1. bixbyite In2O3 (Ia-3, no. 206), copper substitutional on indium (Cu_In), at the In site with 6 O neighbors (average distance 2.18 Å), spin moment 3 μB in the +1 charge state and 2 μB in the 0 charge state: DFT-HSE06 (remark: the spin is unsure; such barriers missed their lab check, and real ones can be far lower) electron capture barrier Eb (classical, CCD, initial charge state q = +1) 0.36 eV
2. wurtzite AlN co-doped with Sr (12.5% of cation sites) and Si (12.5% of cation sites), no applied stress, one SQS realization with cell contents Al36Sr6Si6N48: DFT (LDA) piezoelectrically stiffened longitudinal sound velocity along the c axis 9.52 km s⁻¹
3. beta-Si3N4 (P63/m), Hg on Si's site, in its lowest form at each charge: DFT-r2SCAN (remark: the supercell may bias an open shell's anisotropy; not checked against measurements) dE_f/dε for biaxial strain in the (001) plane, tension positive, q = 0 -383 meV/%, lowest slope of formation energy vs. tensile strain among defect orientations, uniaxial stress along [100], charge 0 -195 meV/%, highest slope of formation energy vs. tensile strain among defect orientations, uniaxial stress along [100], charge 0 -21 meV/%
4. a regular Zn-O bond near the interface of amorphous HfO2 on amorphous InGaZnO4, 0.4 Å into the amorphous HfO2 from interface 1, total charge 0, reaction: among the atoms of Zn-O + HF, a step that breaks Ga-O, Ga-O, Zn-O, Zn-O, O-H, Hf-O and Hf-O and forms Zn-O, O-H and Hf-O: r²SCAN+rVV10 (remark: one path at one site in one model; a more direct path may be much lower; more than one step, with one saddle converged; not checked against measurements) forward activation energy 1.87 eV, reverse barrier 2.02 eV